When the (0001) facet of BeNi3Pt8 in P-3m1 (slab: large) is calculated with r2SCAN, the adsorption energy of F by r2SCAN is 0.76 eV.
When the (001) surface of Ti3BeGe4Sb2 in P4/nmm is calculated with r2SCAN, the adsorption energy of F by r2SCAN is -0.38 eV.
When the (10-10) surface of Cu3AuO4 in P-6m2 (slab: large) is calculated with r2SCAN, the adsorption energy of F by r2SCAN is 0.56 eV.
We ran r2SCAN on the (0 0 1) facet of Ag2Al5Sc in Pmma (slab: large) and found that its adsorption energy of F by r2SCAN is 0.01 eV.
When the (0001) facet of CPt2W2 in R-3m (slab: large) is calculated with r2SCAN, the adsorption energy of F by r2SCAN is 0.07 eV.
When the (0001) surface of MoZn2Al5 in P3 (slab: large) is calculated with r2SCAN, the adsorption energy of F by r2SCAN is -0.94 eV.
We ran r2SCAN on the (0 1 0) facet of C5Ta5Zr in C2/m and found that its adsorption energy of F by r2SCAN is -1.71 eV.
We ran r2SCAN on the (10-113) facet of Al8Fe5 in R-3m (slab: large) and found that its adsorption energy of F by r2SCAN is -1.59 eV.
We ran r2SCAN on the (0 0 1) facet of LiO30Ti12Zn5 in Cm and found that its adsorption energy of F by r2SCAN is 1.31 eV.
When the (100) surface of Cu3O4 in C2/m (slab: large) is calculated with r2SCAN, the adsorption energy of F by r2SCAN is 2.22 eV.
We ran r2SCAN on the (0001) facet of N8Pt2Ti9 in R-3m (slab: large) and found that its adsorption energy of F by r2SCAN is 0.23 eV.
When the (001) surface of ScMnFe5InSn5 in Cmmm is calculated with r2SCAN, the adsorption energy of F by r2SCAN is -0.84 eV.
When the (0001) facet of CoIr2 in P-3m1 (slab: large) is calculated with r2SCAN, the adsorption energy of F by r2SCAN is 0.57 eV.
We ran r2SCAN on the (001) surface of Fe4NiAu2 in I4/mmm (slab: large) and found that its adsorption energy of F by r2SCAN is 0.56 eV.
We ran r2SCAN on the (0001) facet of 1T-zirconium ditelluride (slab: large) and found that its adsorption energy of F by r2SCAN is 0.62 eV.
We ran r2SCAN on the (11-20) facet of Te4Zr3 in P63/m (slab: large) and found that its adsorption energy of F by r2SCAN is -2.82 eV.
When the (10-11) facet of NiAs-type nickel(II) telluride (slab: large) is calculated with r2SCAN, the adsorption energy of F by r2SCAN is 0.32 eV.
When the (01-12) facet of FeN2Ti in R3m (slab: large) is calculated with r2SCAN, the adsorption energy of F by r2SCAN is -1.18 eV.
When the (0001) facet of CoNi2Pt2 in R-3m (slab: large) is calculated with r2SCAN, the adsorption energy of F by r2SCAN is 1.09 eV.
We ran r2SCAN on the (1 0 0) facet of Cu2NiO4 in C2/m (slab: large) and found that its adsorption energy of F by r2SCAN is 2.27 eV.
We ran r2SCAN on the (3 0 1) facet of Ni5Pt4 in I4/mmm and found that its adsorption energy of F by r2SCAN is -0.51 eV.
We ran r2SCAN on the (1 1 0) facet of Au2CoFe6 in Immm and found that its adsorption energy of F by r2SCAN is -1.08 eV.
We ran r2SCAN on the (111) surface of Co7NiSi16 in Fm-3m and found that its adsorption energy of F by r2SCAN is -1.13 eV.
When the (1 0 0) facet of antiperovskite CNi3Zn (slab: large) is calculated with r2SCAN, the adsorption energy of F by r2SCAN is -0.89 eV.